DFT results

Within LDA on PBEsol geometries, randomly placed Zn atoms on Al sites in AlNi [Pm-3m] (11.8 per 100 lattice sites, or 24% of the Al sites) is found to have a density of states at the Fermi level of 0.47 states/(eV atom). Within r²SCAN+rVV10 on rev-vdW-DF2 geometries, an ordered monolayer of the amine C18H39N (R-NH2 → RNH2*, R = octadecyl) on bare tetragonal W2N(001), of the β-Mo2N type (5.46 molecules per nm², 1 per cell) (remark: not checked against measurements; the uncoated surface has a lower, rebuilt form) is found to have a ΔE_rxn per molecule (vs uncoated surface + gas, negative if favourable) of -2.80 eV. the reaction Al(C2H5)3* → Al(C2H5)2* + C2H5* on Al-terminated θ-CuAl2(001) precovered with 1.1 iPr-amd per nm² (1.83 nm² cell, iPr-amd: N,N'-diisopropylacetamidinate) was studied in harmonic transition-state theory on optB88-vdW//rev-vdW-DF2 (remark: the same calculation in rev-vdW-DF2 missed its lab check on clean surfaces' barriers; no saddle was found on the path; may be too fast, as any rise to the separated fragments isn't counted), where its common logarithm of the reaction probability per surface collision from the gas phase at 300 °C, layer blocking not included equals 0.0. Within harmonic transition-state theory on rev-vdW-DF2, MoOCl₃* → MoOCl₂* + Cl* on Si-terminated Mo₃Si(110) with 17.7 Si/nm² preadsorbed (1.35 nm² cell) (remark: this method missed its lab check on clean surfaces' barriers; the surface itself rearranges; the layer rearranges into a higher form than its reference, and a lower one may exist; the search may have missed a lower arrangement of the layer; only an estimate, as no saddle converged) is found to have a log10 of the reverse rate coefficient in s⁻¹ per surface site at 300 °C, for unit coverages of the reacting species of 7.2 and a log10 γ at 300 °C, γ = reaction probability per gas-surface collision of 0.0. Within r²SCAN+rVV10, the reaction Ge-Se + NH3 → Ge-NH2 + H-Se of one molecule with one Ge-Se bond in GeSe₂ in non-crystalline form (at one 2.4 Å bond picked as typical, with the attacked Ge bonded to 4 Se, and the leaving Se to 2 Ge at an angle of 101° to the bond, with the molecule beside it, before it reacts) (remark: a learned potential made the glass) is found to have a r(Ge_attacked–Se_leaving) of 2.44 Å, a distance between the attacked Ge and the N of the molecule of 2.30 Å, a r(N_mol···H_transferred) of 1.02 Å and a distance between the leaving-group selenium and the transferring hydrogen of 3.26 Å. Within ωB97M-V/SMD//B3LYP-D4, aqueous HF₂⁻ cleaving the Si-O bond of Si(C(CH₃)₃)(OH)₂-OSiH₃ (low-k film or silane monolayer, cluster model) (3 further explicit waters, etchant at 1 mol/L, associative path) (remark: this method missed its lab check) is found to have an in vacuo electronic energy contribution to the free energy of activation at 25 °C of -88.5 kJ mol⁻¹, a continuum solvation contribution to ΔG‡ at 25 °C of 84.3 kJ mol⁻¹, a ZPE contribution to ΔG‡ at 25 °C of 16.8 kJ mol⁻¹, a thermal enthalpy term in the activation free energy at 25 °C of -3.4 kJ mol⁻¹ and an entropy term (-TΔS) of the free energy barrier at 25 °C of 61.6 kJ mol⁻¹. An added F atom (bonded to 1 Si at 1.60 Å; 0.8 Å into the amorphous SiO2 from the interface at the Si face (0001) of 4H-SiC) at a Si dangling bond (backed by three C) with added F (charge 0; at the interface at the Si face (0001) of 4H-SiC) in a stack of nitrided SiO2 on the polar faces of 4H-SiC was studied in HSE06 (remark: one small model of the interface), where its ground-state F partial charge from intrinsic atomic orbitals equals -0.53 e. Within HSE06, a Mg–Mg defect pair (Mg_B–Mg_B) in h-BN [P6₃/mmc] (at the measured lattice, charge -1, spin 1/2, about C1 symmetry, nucleus: N with 3 B at 1.42 to 1.47 Å, 2.45 Å from the atom with the most spin) (remark: this charge is never the stable one) is found to have a ¹⁴N isotropic hyperfine coupling constant of 9.38 MHz, a ¹⁴N anisotropic hyperfine constant b (A∥ = a + 2b) of 2.04 MHz, a ¹⁴N quadrupole coupling constant e²qQ/h of 0.43 MHz, a quadrupolar asymmetry parameter η_Q of 0.42, an integrated spin magnetization in the atom's Voronoi volume of 0.029 electrons and a site-projected net spin of s character (PAW sphere) of 0.004 electrons. Within rev-vdW-DF2, the reaction Ru(Me-amd)2* → Ru(CH3NC(CH3)NCH2)(Me-amd)* + H* on Al/Ru-terminated RuAl(110) (Me-amd: N,N'-dimethylacetamidinate) (remark: this method missed its lab check) is found to have a barrier height from the adsorbed reactant to the transition state of 0.61 eV. The band of the skeletal bend at CH bonded to two C and two Mo (mixed with the bend of CH bonded to two C and two Mo; the higher in wavenumber of 2 such; one mode per cell) at the reacting site before the step C5H5* → C5H4* + H* (earlier: Cp is adsorbed alone) on bare Mo(110) (1.1 nm² cell) was studied in PBEsol (remark: not checked against measurements), where its IR intensity per cell with the field normal to the surface equals 0.0 km/mol. An In atom (bonded to 5 O; 3.84 Å from the defect) at an O vacancy (charge +2; the missing O was bonded to 2 Ga; nearest metals Ga at 1.6 Å, Ga at 2.7 Å, Zn at 2.8 Å, Ga at 3.1 Å and In at 3.5 Å) in amorphous oxide with a metal composition of In:Ga:Zn = 1:3:2 was studied in r²SCAN (remark: not checked against measurements; a learned potential made the glass; includes a lasting rearrangement of the glass; without the cell's charged background, about 0.2 eV higher per unit of positive charge; with the core hole its sign may differ), where its initial-state ΔBE(In 1s) vs. the In mean in the defect-free film equals -0.07 eV and its In 1s BE shift (initial state only, same atom, defective minus pristine) equals 0.12 eV. An added F atom (bonded to 1 Ga at 1.92 Å and 1 Al at 1.97 Å with an angle of 92°; 0.2 Å into the amorphous Al2O3 from the interface at the Ga face (0001) of GaN) at an N vacancy with added 2 F (charge +1; 1.1 Å into the GaN from the interface at the Ga face (0001) of GaN) in a stack of Al₂O₃/GaN(0001) was studied in r²SCAN ΔSCF on HSE06 geometries (remark: atoms' shifts narrowly missed their lab check; one small model of the interface; the glass has partly ordered; includes a wider rearrangement of the stack), where its F 1s line position on the binding-energy scale (GaN VBM at zero, calibrated to one measured line) equals 684.73 eV. Within PBE0-D3(BJ)/SMD//B3LYP-D4, Si-O bond rupture in the Si(CH₂SiH₃)(OH)₂-OSiH₃ model cluster by H₃PO₄-assisted water attack in aqueous solution, representing a low-k film or a silane monolayer (3 further explicit waters, etchant at 1 mol/L, an alternative to the lowest path found, associative path) (remark: this method missed its lab check) is found to have a maximum Gibbs energy rise from the reactants or any minimum to a later transition state at 25 °C of 90.9 kJ mol⁻¹. Within PBEsol ΔSCF on r²SCAN+rVV10 geometries, an N atom (in C6H18N3Ti; bonded to 2 C and Ti, and to W of the surface) of the adsorbed product of the step Ti(NMe2)4 → Ti(NMe2)3* + NMe2* on W(110), with half a layer of O in threefold hollows (2×1) (coverage 0.88 per nm²) (remark: its lab check passed, but had no case like this; the product may have lower forms) is found to have a N 1s core-level binding energy (CLBE, Fermi-level reference, aligned to one measured peak) of 398.44 eV. An O atom (bonded to 1 Ga and 2 Zn; 2.59 Å from the defect) at an O vacancy holding one H (charge -1; as H on metal; the missing O was bonded to 1 In and 2 Ga; nearest metals Ga at 1.7 Å, In at 1.8 Å, Ga at 2.1 Å, Ga at 3.0 Å and Ga at 3.5 Å) in amorphous oxide with a metal composition of In:Ga:Zn = 2:3:1 was studied in HSE06 on r²SCAN geometries (remark: such values missed their lab check; a learned potential made the glass; the structure isn't a minimum in HSE06; metals trap two of the electrons, and in HSE06 such forms are almost never as stable as charge +1; includes a lasting rearrangement of the glass), where its ¹⁷O quadrupole coupling C_Q (eQV_zz/h) equals 4.43 MHz. Within r²SCAN ΔSCF on r²SCAN+rVV10 geometries, an F atom (bonded to Si of the surface; F-surface Si 1.64 Å) of reacted F2 (split into 2 × F (on Si)) on Cl-terminated Si(111) (one Cl per top-layer Si atom) (coverage 0.87 per nm²) (remark: other products may be lower) is found to have an E_B(F 1s) (adsorbate-free surface E_vac = 0, calibrated to one experimental line) of 691.59 eV.